Computed values

## amorphous InGaZnO4 with a low mass density of 5.53 g cm⁻³, O atom (neighbours Ga at 1.85 Å (which has 4 O), Zn at 1.87 Å (3 O), Zn at 1.97 Å (4 O)), pristine, quenched model 3, 1 eV broadening, energies calibrated against the measured ZnO peak
LAK with a full core hole on r2SCAN geometries results
remark: such values missed their lab check; a learned potential made the glass
leading-edge position of the O K-edge XAS at σ_abs = 0.25 Mb: 532.02 eV
normalized first moment of the O K-edge XAS spectrum over 528–548 eV: 538.57 eV
E_peak (O K-edge XAS, peak 1 of 3): 534.2 eV
energy of the 2nd of 3 peaks in the O K-edge XANES: 538.1 eV
O K-edge XAS peak energy E_peak (3rd of 3): 543.0 eV